Simulation summary

## Fr2ZnF5 (space group P4/mmm), +2% uniaxial strain along [110], other dimensions held
GGA-PBEsol results
remark: doubtful: the average over energy may be far from the value at the Fermi level itself, and can even change the other way
electronic DOS in a window of about ±0.2 eV centered on the Fermi energy: 0.892 states/eV per atom

## Mo₃IrPt₂ (space group #123)
OFR2 results
electronic DOS in a window of about ±0.2 eV centered on the Fermi energy: 0.776 states/eV per atom

## RhPt₅ (space group #12), +3.6% strain applied along the [100] axis
HSEsol results
electronic DOS in a window of about ±0.2 eV centered on the Fermi energy: 1.193 states/eV per atom
E(ε) − E(0): 6.062 meV atom⁻¹
uniaxial stress σ (positive in tension): 3.672 GPa

## AgCoP (space group #216), fixed RhCoP cell
rev-vdW-DF2 results
electronic DOS in a window of about ±0.2 eV centered on the Fermi energy: 0.848 states/eV per atom
mean Fermi velocity ⟨v_F⟩: 4.264 10⁵ m/s
largest on-site spin moment: 0.000 μB

## MgZrRh (space group P4/nmm)
LDA results
electronic DOS in a window of about ±0.2 eV centered on the Fermi energy: 0.549 states/eV per atom

## HfZr4Ga (space group P4/mmm)
WC results
electronic DOS in a window of about ±0.2 eV centered on the Fermi energy: 1.156 states/eV per atom

## MoCu (space group #11), fixed MoAg cell
MS-PBEl results
electronic DOS in a window of about ±0.2 eV centered on the Fermi energy: 0.567 states/eV per atom

## dinickel silicide (space group #59)
LDA results
electronic DOS in a window of about ±0.2 eV centered on the Fermi energy: 0.414 states/eV per atom